Simulation summary

## ScAl3N4 [P-43m, No. 215]
HSE06 hybrid DFT results
median energy of the optical transitions: 8.879 eV
energy relative to the Amm2 order: -8.544 meV/atom

## MgZnGa2Al2O8 [Imm2], -1.5% biaxial strain in the (001) plane
r2SCAN meta-GGA results
median energy of the optical transitions: 12.08 eV
energy relative to the unstrained cell: 3.883 meV/atom
mean in-plane stress, positive in tension: -4.101 GPa

## Sr2ZnAsPO8 [R3m]
r2SCAN meta-GGA results
median energy of the optical transitions: 10.93 eV

## Sr2SH2 [P-3m1, No. 164], +6.75% shear strain between [1-100] and [0001]
r2SCAN meta-GGA results
median energy of the optical transitions: 7.077 eV
energy relative to the unstrained cell: 10.09 meV/atom
shear stress: 2.263 GPa

## Ba2LaAcO4I2 [Amm2, No. 38]
DFT (PBEsol) results
median energy of the optical transitions: 6.971 eV

## AuRhO2 [R-3m, No. 166], +1.8% shear strain between [1-100] and [0001]
HSE06 hybrid DFT results
median energy of the optical transitions: 5.433 eV
energy relative to the unstrained cell: 0.450 meV/atom
shear stress: 0.629 GPa

## scheelite-type SrZnF4, +1% biaxial strain in the (100) plane
DFT (PBEsol) results
median energy of the optical transitions: 12.86 eV
energy relative to the unstrained cell: 0.302 meV/atom
mean in-plane stress, positive in tension: 0.717 GPa

## Xe [Fmmm, No. 69]
HSE06+D3 results
median energy of the optical transitions: 11.56 eV
energy relative to the bcc structure: 8.31 meV/atom

## Cd3HgS4 [Amm2, No. 38], +1.5% biaxial strain in the (010) plane, other dimensions held
v2-sregTM results
median energy of the optical transitions: 4.954 eV

## Ag2Li2TiS4 [I-42m], +1% uniaxial strain along [001]
DFT (PBEsol) results
median energy of the optical transitions: 4.052 eV
energy relative to the unstrained cell: 0.174 meV/atom
uniaxial stress, positive in tension: 0.326 GPa

## ThRhAs [F-43m, No. 216]
AM05 results
median energy of the optical transitions: 2.664 eV

## LiAlSe2 [Aem2]
HSE06 hybrid DFT results
median energy of the optical transitions: 7.227 eV
energy relative to the I-42d order: 52.58 meV/atom

## HfTeF2 [Pmmn]
DFT (PBEsol) results
median energy of the optical transitions: 3.731 eV

## CdTiBr6 [R-3, No. 148]
DFT (PBEsol) results
median energy of the optical transitions: 3.376 eV

## HfZrSi2C4 [P3m1], +3% biaxial strain in the (0001) plane
DFT (PBEsol) results
median energy of the optical transitions: 3.640 eV
energy relative to the unstrained cell: 21.74 meV/atom
mean in-plane stress, positive in tension: 8.524 GPa

## 8H-SiC [P63mc]
DFT-LDA results
median energy of the optical transitions: 7.280 eV

## RhGeS [P21/c, No. 14]
DFT (PBEsol) results
remark: doubtful: so small a gap may close between the k-points
median energy of the optical transitions: 2.431 eV

## GaSeCl [Pmmn]
r2SCAN+D3(BJ) results
median energy of the optical transitions: 5.480 eV

## MgPb3S3Se [R3m, No. 160], +4.5% biaxial strain in the (0001) plane, other dimensions held
TASK results
median energy of the optical transitions: 4.388 eV

## Au2ZnSiS2Te2 [C2, No. 5]
DFT (PBEsol) results
median energy of the optical transitions: 3.646 eV

## Ga8P4As3Sb [P3m1]
r2SCAN meta-GGA results
median energy of the optical transitions: 4.369 eV

## MgTiF6 [P-31c]
DFT (PBEsol) results
median energy of the optical transitions: 9.285 eV

## Ba5BiPO2 [Cm, No. 8]
r2SCAN meta-GGA results
median energy of the optical transitions: 3.515 eV

## N [Pa-3, No. 205]
HSEsol results
median energy of the optical transitions: 13.94 eV